Relaxed structures from a DFT study of the aqueous cleavage of the Ge-Si bond of Ge(OH)-Si at a corner of a ten-atom cage cut from silicon and capped with H, as on a (111) face, with Si elsewhere (a cluster model of SiGe) by HF2⁻; 3 further explicit waters

They can include metastable forms and fragments. Learned potentials proposed many of the starting structures.

The reactants' complex (2 F, 1 Ge, 23 H, 4 O and 9 Si atoms, charge -1, singlet), relaxed in B3LYP-D4 in a continuum of water:
39
pbc="F F F"
O 2.01 0.001 1.918
Ge 0.426 -0.352 1.053
Si -1.144 1.417 1.477
Si -3.165 0.855 0.426
Si -3.963 -1.169 1.312
Si -2.431 -2.907 0.922
Si -2.101 -3.124 -1.393
Si -1.272 -1.123 -2.3
Si -2.794 0.615 -1.88
Si 0.797 -0.631 -1.307
Si -0.393 -2.408 1.976
F 3.851 2.507 -2.136
F 4.931 1.72 -0.272
O 2.893 2.518 1.362
O 1.593 3.453 -0.945
O 4.285 -0.824 0.496
H 2.289 0.941 1.756
H -1.339 1.559 2.946
H -0.623 2.706 0.947
H -4.172 1.931 0.66
H -4.195 -1.018 2.775
H -5.265 -1.511 0.674
H -2.977 -4.183 1.47
H -3.398 -3.466 -2.041
H -1.145 -4.233 -1.666
H -1.098 -1.283 -3.774
H -2.267 1.892 -2.438
H -4.085 0.317 -2.561
H 1.375 0.608 -1.891
H 1.75 -1.75 -1.537
H -0.588 -2.26 3.444
H 0.596 -3.495 1.741
H 4.38 2.125 -1.267
H 3.709 2.262 0.876
H 2.318 2.879 0.65
H 0.838 2.897 -1.193
H 2.343 3.115 -1.485
H 3.475 -0.643 1.023
H 4.558 0.065 0.183

The products' complex (2 F, 1 Ge, 23 H, 4 O and 9 Si atoms, charge -1, singlet), relaxed in B3LYP-D4 in a continuum of water:
39
pbc="F F F"
O -1.124 0.07 2.898
Ge 0.109 -0.373 1.683
Si -0.777 -1.301 -0.362
Si 0.905 -1.345 -2.009
Si 3.053 -1.144 -1.078
Si 3.346 0.954 -0.062
Si 2.905 2.679 -1.592
Si 0.764 2.502 -2.54
Si 0.538 0.393 -3.544
Si -0.913 2.878 -0.945
Si 1.952 1.176 1.82
F 0.873 -1.882 2.422
F -3.422 -0.819 2.286
O -0.839 -3.868 3.445
O -4.334 0.871 0.526
O -3.233 -3.374 2.127
H -0.76 1.931 0.188
H -1.239 -2.675 -0.036
H -1.933 -0.484 -0.808
H 0.809 -2.649 -2.727
H 3.277 -2.223 -0.076
H 4.06 -1.299 -2.163
H 4.758 1.08 0.401
H 3.056 3.992 -0.906
H 3.914 2.614 -2.687
H 0.625 3.548 -3.596
H 1.533 0.282 -4.647
H -0.823 0.252 -4.133
H -0.825 4.259 -0.404
H -2.261 2.67 -1.535
H 2.683 0.836 3.07
H 1.402 2.551 1.935
H -2.038 -0.294 2.672
H -0.231 -3.186 3.106
H -1.687 -3.698 2.969
H -3.976 0.211 1.18
H -3.725 0.827 -0.225
H -3.093 -3.585 1.191
H -3.327 -2.377 2.155
